Compound, Space group, Case, Theory, Remark, Energy of substitution [eV]
La2Rh4ZnGa3, P-4m2, "Al substitutional on Zn, 1 in 4", DFT-r2SCAN, -, -0.7
Ge5Si9C2, Pmm2, "As substituting for Ge (next to 1 C), 1 in 20", DFT-PBEsol, -, 0.5
Ta2CSb2, R-3m, "W substitutional on Ta, 1 in 14", mBEEF, doubtful: it includes the strain energy of another functional's geometry, 1.2
LaZnSi, P-6m2, "Ag substitutional on Zn, 1 in 8", DFT (LDA), doubtful: it includes the strain energy of another functional's geometry, 0.4
Cu2HgSiS2Se2, Fmm2, "Fe substitutional on Si, 1 in 4", DFT-r2SCAN, -, 0.8
Ti2Co3Sn2, R3m, "Fe substitutional on Co (site 2 of 3), 1 in 12", r²SCAN+rVV10, "doubtful: the run may have ended in a false, metastable or unconverged electronic or spin state", 0.8
Ti6PdBi, Pm-3, "Pb substitutional on Bi, 1 in 4", PET-OMAD-S (machine-learned potential), -, 0.3
La2CuGa4Al3, C222, "In substitutional on Al (5-fold site), 1 in 9", DFT-r2SCAN, -, 0.3
hexagonal TiB2, -, "As substitutional on Ti, 1 in 8", DFT-PBEsol, -, 7.4
CaAg4Al6, P-6m2, "Cu substitutional on Ag (9-fold site), 1 in 12", DFT-PBEsol, -, -0.5
AgCuS, Cmcm, "Br substitutional on S, 1 in 8", DFT-PBEsol, -, 1.3
M-type LuTaO4, -, "Cr substitutional on Lu, 1 in 4", DFT-r2SCAN, -, 5.6
LiSn2BiSe4, P2/m, "Zn substitutional on Bi, 1 in 4", r²SCAN+SOC, doubtful: it includes the strain energy of another functional's geometry, -0.2
NiAs-type SnCu, -, "Si substitutional on Sn, 1 in 16", r²SCAN+D3(BJ), -, 0.6
Cu2CdSnS3Se, Cm, "Sb substitutional on Sn, 1 in 4", PET-OMat-S+D3(BJ) (machine-learned potential), -, 1.3
Sc2RuZn4, P4/nmm, "Ga substitutional on Zn, 1 in 16", BEEF-vdW, doubtful: it includes the strain energy of another functional's geometry, -0.3
Cu2InAlSe4, I-42m, "Tl substitutional on In, 1 in 4", SCAN, doubtful: it includes the strain energy of another functional's geometry, 1.1
Hf3ZrS7Te, P3m1, "Bi substituting for Zr, 1 in 4", rVV10, -, 3.9
AuAgSn4, C2/m, "As substitutional on Sn, 1 in 16", DFT-r2SCAN, -, 0.2
V2O3F3, P1, "Nb substitutional on vanadium (site 1 of 4), 1 in 12", DFT-r2SCAN, doubtful: two programs disagree under PBEsol, -1.4
L12 NbRu3, -, "Pb substitutional on Ru, 1 in 24", SevenNet-0 (machine-learned potential), -, 1.8
YTaN2, R-3m, "Lu substitutional on Y, 1 in 7", OFR2, doubtful: it includes the strain energy of another functional's geometry, -0.1
AgCuAu2Sn2, C2/m, "In substitutional on Ag, 1 in 6", OFR2, doubtful: it includes the strain energy of another functional's geometry, 0.1
Y2Pt3AuAl4, P-4m2, "Pd substituting for Pt (4-fold site), 1 in 12", DFT-r2SCAN, -, 0.4
Hf4S4SeTe3, P3m1, "Nb substitutional on Hf (next to 3 S and 3 Se), 1 in 12", r²SCAN+SOC, doubtful: it includes the strain energy of another functional's geometry, 2.5
Ca3Au2Zn2Sb4, P-3m1, "Ba substitutional on Ca (12-fold site), 1 in 9", PET-OMat-S (machine-learned potential), -, -0.2
tetragonal Pt3Al, P4/mbm, "Rh substitutional on Pt (site 3 of 3), 1 in 24", MS-B86bl, doubtful: it includes the strain energy of another functional's geometry, 0.2
InAl3PAs3, Pmm2, "Mg substitutional on Al (site 3 of 3), 1 in 12", DFT-PBEsol, -, 0.8
CaAl2O4, P21/m, "Na substituting for Al (site 1 of 2), 1 in 8", DFT-HSE06, doubtful: it includes the strain energy of another functional's geometry, 9.6
Ti4RuAlN2, P-6m2, "Ir substitutional on Ru, 1 in 4", DFT-PBEsol, -, -0.8
Rb3MgH5, I4/mcm, "In substitutional on Mg, 1 in 4", DFT-r2SCAN, -, 2.5
double perovskite Sr2AlTaO6, -, "Hg substitutional on Al, 1 in 4", BEEF-vdW, doubtful: it includes the strain energy of another functional's geometry, 10.5